First-principles data

According to r2SCAN, MnCr2O6 (P42/mnm) has a formation energy from the elements of -2.11 eV per atom. According to r2SCAN+rVV10, Ba4As2Te (I-42d, no. 122) has a formation energy from the elements of -1.61 eV per atom. According to r2SCAN+D4, GeH2TeO6 (P1, no. 1) has a formation energy from the elements of -1.22 eV per atom. According to r2SCAN, Sn4Ir5Po2 (P-3m1, no. 164) has a formation energy from the elements of -0.19 eV per atom. At the r2SCAN level, Tc2Ti15Pb2Ca13O48 (P1, no. 1) shows a formation energy from the elements of -3.17 eV per atom. At the HSE06 level, Zn3BeO4 (zinc beryllium oxide) (Pmn2_1, no. 31) shows a formation energy from the elements of -1.84 eV per atom. According to r2SCAN, SrSF (Cmce) has a formation energy from the elements of -2.94 eV per atom. At the r2SCAN level, Sc3W2Si4 (scandium tungsten silicide) (P4_12_12, no. 92) shows a formation energy from the elements of -0.67 eV per atom.